Simulation summary

## Cd$_{5}$S$_{3}$Se$_{3}$Zn in P3m1, under biaxial strain of -1.5% in the (10$\bar{1}$0) plane
TPSS results
effective mass of electrons: 0.12 m_e

## Mg2CuAl in P63/mmc
WC results
electronic DOS in a window of about ±0.2 eV centered on the Fermi energy: 0.307 states/eV per atom

## CaS$_{2}$Sn in P4/nmm, P21/m before relaxation
vdW-DF-cx results
heat of formation: -1.5 eV/atom

## CoFePd$_{2}$ in Imm2
HSE06 results
calculated bandgap: 0.0 eV

## Al$_{2}$C$_{2}$Ta in Immm, under 3 GPa pressure
PBEsol results
atomic volume: 12 Å3/atom

## In2SnF4 in I4/mmm
HLE17 results
calculated bandgap: 1.8 eV

## Au4GeSb3 in Pm-3m
HSE06 results
electronic DOS in a window of about ±0.2 eV centered on the Fermi energy: 0.358 states/eV per atom

## Ba$_{2}$BiO$_{6}$Ta in C2/m
vdW-DF3-opt1 results
effective mass of electrons: 0.49 m_e

## AlLaZn$_{3}$ in I4mm
r2SCAN results
heat of formation: -0.4 eV/atom

## HfS$_{6}$Se$_{2}$Sn$_{3}$ in P3m1, under biaxial strain of -3% in the (10$\bar{1}$0) plane
HSE03 results
calculated E$_{g}$ (direct): 1.271 eV

## CrSi in P2$_{1}$/c, uniaxially strained by -3% along [100]
MACE-MPA-0 (machine-learned potential) results
strain energy E$_{s}$: 7.152 meV/atom
longitudinal stress in uniaxial tension (+) or compression (−): -5.974 GPa

## B3AsSb2 in Cm
HSE06 results
remark: doubtful: it includes the strain energy of another functional's geometry
heat of formation: 0.6 eV/atom